Calculated properties

Formula	Space group	Theory	Result
FrVMo2O8	P-3m1	r2SCAN+U shifted to the HSE06 gap	refractive index n (λ → ∞) 1.88; high-frequency dielectric constant 3.55; n at 589 nm 1.95; Δn (long-wavelength limit) 0.019; birefringence value (Δn) at λ = 589 nm 0.039; absorption threshold for vertical transitions at α = 1 μm⁻¹ 2.87 eV
BiFrS2	No. 166	r2SCAN shifted to the HSE06 gap + spin-orbit coupling	refractive index n (λ → ∞) 2.87; high-frequency dielectric constant 8.24; n at 589 nm 3.57; Δn (long-wavelength limit) 0.243; birefringence value (Δn) at λ = 589 nm 0.565; absorption threshold for vertical transitions at α = 1 μm⁻¹ 1.84 eV
Mg2NbO6Sc	No. 146	r2SCAN shifted to the HSE06 gap	refractive index n (λ → ∞) 2.00; high-frequency dielectric constant 3.99; n at 589 nm 2.04; Δn (long-wavelength limit) 0.056; birefringence value (Δn) at λ = 589 nm 0.060; reciprocal dispersive power 34
Na2AgCuF6	P21/c	r2SCAN shifted to the HSE06 gap	refractive index n (λ → ∞) 2.46; high-frequency dielectric constant 6.03; n at 589 nm 0.60; Δn (long-wavelength limit) 0.537; birefringence value (Δn) at λ = 589 nm 0.557; absorption threshold for vertical transitions at α = 1 μm⁻¹ 1.36 eV
Cd4MnS5	R3m	r2SCAN+rVV10 shifted to the HSE06 gap	refractive index n (λ → ∞) 2.28; high-frequency dielectric constant 5.19; n at 589 nm 2.43; Δn (long-wavelength limit) 0.014; birefringence value (Δn) at λ = 589 nm 0.027; absorption threshold for vertical transitions at α = 1 μm⁻¹ 2.43 eV
K3MoO6Sc2	No. 12	r2SCAN+U shifted to the HSE06 gap	refractive index n (λ → ∞) 1.99; high-frequency dielectric constant 3.95; n at 589 nm 2.04; Δn (long-wavelength limit) 0.102; birefringence value (Δn) at λ = 589 nm 0.118; reciprocal dispersive power 23
BaGe(BO3)2	R-3	r2SCAN shifted to the HSE06 gap	refractive index n (λ → ∞) 1.73; high-frequency dielectric constant 2.98; n at 589 nm 1.74; Δn (long-wavelength limit) 0.054; birefringence value (Δn) at λ = 589 nm 0.057; reciprocal dispersive power 64
CoNa3O4	No. 42	r2SCAN+U shifted to the HSE06 gap	refractive index n (λ → ∞) 2.09; high-frequency dielectric constant 4.35; n at 589 nm 2.38; Δn (long-wavelength limit) 0.377; birefringence value (Δn) at λ = 589 nm 0.509; absorption threshold for vertical transitions at α = 1 μm⁻¹ 2.41 eV
DyNa2SbTe4	No. 10	r2SCAN+rVV10 shifted to the HSE06 gap	refractive index n (λ → ∞) 3.23; high-frequency dielectric constant 10.4; n at 589 nm 4.60; Δn (long-wavelength limit) 0.386; birefringence value (Δn) at λ = 589 nm 1.433; absorption threshold for vertical transitions at α = 1 μm⁻¹ 1.88 eV
CoTiF6	R-3	r2SCAN+U shifted to the HSE06 gap	refractive index n (λ → ∞) 1.61; high-frequency dielectric constant 2.60; n at 589 nm 1.64; Δn (long-wavelength limit) 0.005; birefringence value (Δn) at λ = 589 nm 0.005; reciprocal dispersive power 27
O6V2Zn	No. 162	r2SCAN shifted to the HSE06 gap	refractive index n (λ → ∞) 2.78; high-frequency dielectric constant 7.73; n at 589 nm 3.09; Δn (long-wavelength limit) 0.289; birefringence value (Δn) at λ = 589 nm 0.364; reciprocal dispersive power 6.1
AcLi3P2	No. 164	r2SCAN shifted to the HSE06 gap	refractive index n (λ → ∞) 3.02; high-frequency dielectric constant 9.14; n at 589 nm 3.49; Δn (long-wavelength limit) 0.021; birefringence value (Δn) at λ = 589 nm 0.056; absorption threshold for vertical transitions at α = 1 μm⁻¹ 1.57 eV
LiYNiGe	F-43m	r2SCAN shifted to the HSE06 gap	refractive index n (λ → ∞) 4.48; high-frequency dielectric constant 20.1; n at 589 nm 4.33; absorption threshold for vertical transitions at α = 1 μm⁻¹ 1.19 eV; calculated absorption onset relative to the band gap 0.43 eV; absorption threshold for vertical transitions at α = 10 μm⁻¹ 1.22 eV
Cl10In4Mn3	No. 139	r2SCAN+U+rVV10 shifted to the HSE06 gap	refractive index n (λ → ∞) 2.05; high-frequency dielectric constant 4.20; n at 589 nm 2.13; Δn (long-wavelength limit) 0.020; birefringence value (Δn) at λ = 589 nm 0.022; reciprocal dispersive power 19
Rb2SeSiTe2	No. 12	r2SCAN+rVV10 shifted to the HSE06 gap	refractive index n (λ → ∞) 2.14; high-frequency dielectric constant 4.56; n at 589 nm 2.27; Δn (long-wavelength limit) 0.223; birefringence value (Δn) at λ = 589 nm 0.309; absorption threshold for vertical transitions at α = 1 μm⁻¹ 2.81 eV
In3SbTe6	No. 11	r2SCAN+rVV10 shifted to the HSE06 gap	refractive index n (λ → ∞) 4.36; high-frequency dielectric constant 19.0; n at 589 nm 4.17; Δn (long-wavelength limit) 0.446; birefringence value (Δn) at λ = 589 nm 0.629; absorption threshold for vertical transitions at α = 1 μm⁻¹ 0.72 eV